Simulation summary

formula, symmetry, functional, remark, result
InMn4NiSe8, F-43m, vdW-DF2, doubtful, magnetic moment 1.06 Bohr magnetons per atom
Ag3Ge, P63/mmc, PBEsol, -, average DOS within approximately ±0.2 eV of the Fermi level 0.273 states/eV per atom